Calculated properties

Q: What does r²SCAN+rVV10 give for a film of orthorhombic PdGe(011) on fcc Pd(111)?
A: The interfacial work of separation is 3.18 J m-2, the shortest film–substrate distance is 2.30 angstrom and the contact potential difference Φ(PdGe) − Φ(Pd) is -0.533 eV.

Task: estimate the r²SCAN+rVV10 result for a film of monoclinic TaSe₃(001) on fcc Au(110).
Answer: interfacial work of separation 1.10 J m-2, shortest film–substrate distance 2.47 angstrom and contact potential difference Φ(TaSe₃) − Φ(Au) 0.642 eV

Task: estimate the r²SCAN+rVV10 with HSE06 band edges result for the tetragonal TaMoN(001)/cubic CdTe(100) interface (remark: this method failed a lab check: a barrier's change between two metals on one substrate).
Answer: electron Schottky barrier -0.226 eV and hole Schottky barrier 1.52 eV

Q: What does r²SCAN+rVV10 give for Co(0001) bonded to monoclinic tungsten trioxide-structured WO₃(010)?
A: The interlayer distance at the interface is 1.36 angstrom.

Task: estimate the r²SCAN+rVV10 result for a film of orthorhombic Fe₃Al₂Si₄(010) on cubic RbCl(100).
Answer: shortest film–substrate distance 2.36 angstrom and dipole-induced potential shift at the interface 2.11 eV

Task: estimate the HSE06 with r²SCAN's spin-orbit shift result for GaS on Cu2WS4.
Answer: calculated energy gap of Cu₂WS₄ 2.48 eV and calculated energy gap of GaS 3.30 eV

Task: estimate the r²SCAN+rVV10 with HSE06 band edges result for I4/mcm Mo5Si3(100) on Pm-3m BaZrO3(100) (remark: this method failed a lab check: a barrier's change between two metals on one substrate).
Answer: electron Schottky barrier 1.22 eV and hole Schottky barrier 3.46 eV

Q: What does r²SCAN+rVV10 give for a film of cubic SrHg(110) on tetragonal Ba₂ZnN₂(001) (remark: this method failed a lab check: work of separation)?
A: The interfacial work of separation is 0.696 J m-2.

Task: estimate the r²SCAN+rVV10 result for a film of α-Ta(100) on tetragonal ThOTe(001).
Answer: shortest film–substrate distance 2.74 angstrom and dipole-induced potential shift at the interface -0.656 eV

Task: estimate the r²SCAN+rVV10 result for a film of CsCl-type NdCd(111) on monoclinic TaSb₂(10-1).
Answer: interfacial work of separation 2.27 J m-2, shortest film–substrate distance 2.97 angstrom and contact potential difference Φ(NdCd) − Φ(TaSb₂) -2.31 eV

Q: What does r²SCAN+rVV10 give for a film of MAX-phase Ti₂AlN(0001) on orthorhombic Co₂Si(100)?
A: The interfacial work of separation is 5.47 J m-2, the shortest film–substrate distance is 2.15 angstrom and the contact potential difference Φ(Ti₂AlN) − Φ(Co₂Si) is 0.817 eV.

Task: estimate the r²SCAN+rVV10 with HSE06 band edges result for pyroxene-type BiGaO₃(100) deposited on rhombohedral AlF₃(01-12).
Answer: valence band offset (BiGaO₃ relative to AlF₃) 4.12 eV and conduction band offset (BiGaO₃ relative to AlF₃) -3.68 eV